Computed values

When the reaction SiHCl3* → SiHCl2* + Cl* on Ni-terminated δ-Ni2Si(100) (axes b < a < c) precovered with 5.7 Cl per nm² (1.05 nm² cell) is calculated with optB88-vdW//rev-vdW-DF2 (remark: not checked against measurements; the layer rearranges into a higher form than its reference, and a lower one may exist), the energy change of the surface reaction, each species adsorbed on its own is -0.33 eV.

We ran r2SCAN+rVV10 on Sr-substituted polar orthorhombic ZrO2 with Sr on 6.25% of cation sites and 3.12% of the O sites vacant to compensate it (clamped to the polar phase's (001) plane at -2% biaxial strain, in its own lowest orientation, one quasi-random Zr30Sr2O62 cell) (remark: not checked against measurements) and found that its energy above the polar Pca2_1 film is -23.6 meV per formula unit.

When a slab model of the tetragonal HfO2 (001) surface (P42/nmc, free-standing, 6 cation layers) (indexed on a 3.6 × 3.6 × 5.2 Å cell, with 1 × (O added as a peroxide) on each face per 25 Å² cell) is calculated with one-shot HSE06 on r2SCAN+rVV10 orbitals and geometries (remark: not checked against measurements; the bare film is only metastable; it may have no barrier to the lower form; only metastable), the surface peroxide formation energy E_f per extra O atom (bare slab reference, O2 reservoir, negative if favorable) is 0.293 eV and the ionisation energy minus that of the adsorbate-free film (taken from the bulk valence band edge, mean of both sides) is -0.06 eV.

We ran r2SCAN+rVV10 on the band of the antisymmetric C-H stretch of CH3 bonded to C (4 modes per cell) at the reacting site after the step AlMe2(OiPr) → AlMe(OiPr)* + Me* on Mo(110) (clean) (1.1 nm² cell) (remark: such values missed their lab check in r2SCAN+rVV10; the product may have lower forms) and found that its ν̃_harm of the band's lowest-wavenumber component is 3074 cm⁻¹ and its harmonic vibrational frequency of the band's highest mode is 3109 cm⁻¹.

We ran PBEsol on an O adatom on Pd(100) (remark: not checked against measurements) and found that its Eb of the adatom relative to the free atom (negative = bound) is -4.823 eV.

We ran r2SCAN on a pair made of Y incorporated on the Al sublattice and a N-site vacancy (YAl–VN) in wurtzite aluminium nitride (charge +3, atom: N with 3 Al at 1.87 to 1.88 Å and 1 Y at 2.14 Å, 2.1 Å from the defect) and found that its N Bader charge q (ground state) is -2.22 e and its defect-induced change in the Bader charge on nitrogen is 0.18 e.

When a Ga atom (neighbours O at 1.86, 1.91, 1.93 and 1.98 Å; H at 1.80 Å; nearest metal Ga at 2.74 Å; 1.8 Å from the defect) at an O vacancy holding two H (charge +2; as one H on metal and a hydroxyl; the missing O was bonded to 1 In and 2 Ga; nearest metals Ga at 1.8 Å, Ga at 1.9 Å, In at 2.3 Å, Ga at 3.1 Å and Ga at 3.3 Å) in amorphous InGaO_x (In/Ga = 1/5) is calculated with LAK ΔSCF on r2SCAN geometries (remark: not checked against measurements; a learned potential made the glass; without the cell's charged background, about 0.2 eV higher per unit of positive charge), the EB(Ga 2p) − ⟨EB(Ga 2p, defect-free film)⟩ is 0.35 eV.

When a surface Co atom (bonded to 9 Co, and to Cl and Ti of the adsorbate; 0.2 Å above the adsorbate-free surface's top heavy atom) beside the adsorbed product of the step TiCl4 → TiCl3* + Cl* on Co(0001) (clean surface) (coverage 1.19 per nm²) is calculated with PBEsol ΔSCF on r2SCAN+rVV10 geometries (remark: its lab check passed, but had no case like this; the product may have lower forms; about the mean of a spin-split line), the EB(Co 2p3/2) − EB(substrate Co 2p3/2) is -0.19 eV.

We ran HSE06+D3(BJ)//r2SCAN+rVV10 on an isolated Al adatom on a 1T-SnS2 monolayer (remark: the same calculation in r2SCAN+rVV10 missed its lab check on metal adatoms; the program warned about an electronic state; may depend on the cell and k-mesh) and found that its Eb of the adatom relative to the free atom (negative = bound) is -3.605 eV.

When Y,F-codoped polar orthorhombic Hf0.5Zr0.5O2 (Pca2₁) with Y on 12.5% of cation sites and F on 6.25% of anion sites (stress-free, one quasi-random Hf14Zr14Y4O60F4 cell) is calculated with LDA (remark: not checked against measurements), the lattice parameter a is 5.227 angstrom, the lattice parameter b is 5.038 angstrom and the cell parameter c is 5.065 angstrom.

We ran r2SCAN with half a core hole on an O atom (neighbours Ga at 1.87 Å (which has 4 O), Ga at 1.87 Å (4 O), Zn at 1.92 Å (4 O)) in a-InGaZnO (In:Ga:Zn = 1:1:2) (defect-free, quenched sample 7, rearranged to a lower form, 1 eV broadening, energy scale calibrated to ZnO's measured peak) (remark: not checked against measurements; a learned potential made the glass) and found that its O K-edge peak absorption cross section (single peak) is 1.35 Mb.

We ran r2SCAN on CoSi2 (cobalt disilicide) (space group Fm-3m) (fluorite-type structure, in shear on (111) along [11-2], other stresses relaxed) and found that its small-strain shear modulus is 62 GPa.

When the reactant-side complex (gas-phase protolysis, TaI5 + H2O2 → Ta(OOH)I4 + HI) (singlet) is calculated with ωB97X-D3(BJ), the Ta–I distance (bond broken in the reaction) is 2.71 angstrom, the Mayer bond order (MBO) of the Ta–I bond cleaved during the reaction is 1.08, the H–O distance (bond broken in the reaction) is 0.98 angstrom, the Mayer bond order (MBO) of the H–O bond cleaved during the reaction is 0.92, the r_Ta–O (bond formed during the reaction) is 2.37 angstrom and the tantalum-oxygen bond order from Mayer analysis for the bond that the reaction forms is 0.36.

When substitutional Ga on an Hf site near the amorphous HfO2/amorphous In3GaZn2O8 interface (5.8 Å into the amorphous HfO2 from interface 1, at a site bonded to 6 O) is calculated with HSE06 (remark: one site in one model; a metastable level; this method missed its lab check), the trap energy ET − EV for the 0/-1 transition, with respect to the a-In3GaZn2O8 valence band is 0.36 eV, the EC − Et (0/-1, a-In3GaZn2O8) is 1.90 eV, the trap energy ET − EV for the 0/-1 transition, with respect to the a-HfO2 valence band is 0.83 eV and the EC − Et (0/-1, a-HfO2) is 4.72 eV.

When Mo on In's site in zinc-blende InP (space group F-43m) (net spin 2 μB at charge +1 and 1 μB at charge 0) is calculated with HSE06, the mass-weighted displacement ΔQ between charge states +1 and 0 is 1.38 amu^½ Å and the largest atomic displacement between the +1 and 0 charge states is 0.04 angstrom.

When a pair made of As incorporated on the Te sublattice and In incorporated on the Cd sublattice (AsTe–InCd) in zinc blende cadmium(II) telluride (space group F-43m) (charge 0, atom: As with 1 In at 2.59 Å and 3 Cd at 2.62 to 2.63 Å, part of the defect) is calculated with r2SCAN, the As Bader charge q (ground state) is -0.70 e.